Computed values

Compound  Space group  System  Functional  Result
Pt3Ni2Ag  P4/mmm  -  EAM (force field)  lowest optical phonon at the zone centre (negative if imaginary) 52.67 cm⁻¹
tetragonal Pt2 Rh1 Sc1  #123  -  DFT-r2SCAN  lowest optical phonon at the zone centre (negative if imaginary) 117.7 cm⁻¹
CuSc$_{2}$ZrO  P4/mmm, #123  -  DFT-r2SCAN  lowest optical phonon at the zone centre (negative if imaginary) 102.5 cm⁻¹
GeBiTe$_{2}$Se  C2, #5  -0.5% biaxial strain parallel to (001)  PET-OMat-S+D3(BJ) (machine-learned potential)  lowest optical phonon at the zone centre (negative if imaginary) 19.81 cm⁻¹
CaAl$_{2}$Si$_{2}$O$_{8}$  P-3, #147  -  DFT-r2SCAN  lowest optical phonon at the zone centre (negative if imaginary) 119.8 cm⁻¹
BaSrH$_{3}$Cl  C2/m, #12  -  DFT-r2SCAN  lowest optical phonon at the zone centre (negative if imaginary) 68.23 cm⁻¹; mean electronic relative permittivity 3.819; long-wavelength refractive index (mean over directions) 1.954
ScAgPb  F-43m, #216  -  DFT-r2SCAN  lowest optical phonon at the zone centre (negative if imaginary) 134.6 cm⁻¹
In$_{5}$AlP$_{4}$As$_{2}$  P3m1, #156  -  DFT-r2SCAN  lowest optical phonon at the zone centre (negative if imaginary) 33.18 cm⁻¹
Ti$_{4}$Mo$_{4}$C$_{3}$N  I4mm, #107  -  DFT-PBEsol  lowest optical phonon at the zone centre (negative if imaginary) 137.7 cm⁻¹
BaCdOSe  P6$_{3}$mc, #186  -  DFT-PBEsol  lowest optical phonon at the zone centre (negative if imaginary) 39.78 cm⁻¹; mean electronic relative permittivity 5.702; long-wavelength refractive index (mean over directions) 2.388; birefringence (extraordinary less ordinary index) -0.288
Sc$_{3}$GeSe$_{2}$  Immm, #71  under uniaxial strain of +3% in the [100] direction, other dimensions fixed  MACE-MPA-0 (machine-learned potential)  lowest optical phonon at the zone centre (negative if imaginary) 96.10 cm⁻¹
BaCaBi$_{2}$O$_{4}$I$_{2}$  Amm2, #38  +3% biaxial strain parallel to (001)  DFT-PBEsol  lowest optical phonon at the zone centre (negative if imaginary) 38.68 cm⁻¹; mean electronic relative permittivity 5.182; long-wavelength refractive index (mean over directions) 2.276
Ca2Pt2Ga  Immm  -  DFT-PBEsol  lowest optical phonon at the zone centre (negative if imaginary) 89.86 cm⁻¹; electron-phonon coupling constant λ 0.337; electrons' mean free path at 300 K 9.194 nm
NaBiTe$_{2}$  R-3m, #166  -  HSE12  lowest optical phonon at the zone centre (negative if imaginary) 55.46 cm⁻¹
Ba$_{2}$AgAuO$_{4}$  C2/m, #12  -  SevenNet-l3i5 (machine-learned potential)  lowest optical phonon at the zone centre (negative if imaginary) 35.47 cm⁻¹
LaLiBi$_{2}$  P4/nmm, #129  in the unit cell of LaPdBi$_{2}$  DFT-HSE06  lowest optical phonon at the zone centre (negative if imaginary) 47.58 cm⁻¹